Calculated properties

Sr3O(CO4) in I4/mcm, #140, substitutional sulfur on the oxygen site (S_O), Wyckoff position 16l (0.12, 0.62, 0.33), growth limit with the lowest defect formation energy | r²SCAN with HSE06 band edges | charge-state +3 formation energy (EF at the VB maximum): -1.93 eV | charge-state +2 formation energy (EF at the VB maximum): -1.24 eV | charge-state +1 formation energy (EF at the VB maximum): 1.07 eV | charge-state 0 formation energy (EF at the VB maximum): 2.35 eV | charge-state -1 formation energy (EF at the VB maximum): 7.87 eV | charge-state -2 formation energy (EF at the VB maximum): 13.01 eV
Sr2Au3Si in Pmm2, #25, (001) surface, top layer Au, then Sr | r2SCAN | mean surface excess energy per unit area: 0.92 J m-2 | mean tensile surface stress averaged over in-plane directions: 0.4 N/m
α-Al2O3 in R-3c, #167, substitutional manganese on the aluminum site (Mn_Al), at the allowed chemical potentials that minimize its formation energy | r²SCAN with HSE06 band edges (remark: further charges may be stable) | charge-state +1 formation energy (EF at the VB maximum): -2.64 eV | charge-state -1 formation energy (EF at the VB maximum): 4.92 eV
Ru3IrO8 in Immm, #71, dilute substitutional nitrogen on the oxygen site (N_O) | r2SCAN | solution energy referenced to the solute chemical potential at saturation: 0.97 eV | solute misfit volume: 0.2 Å³ per solute atom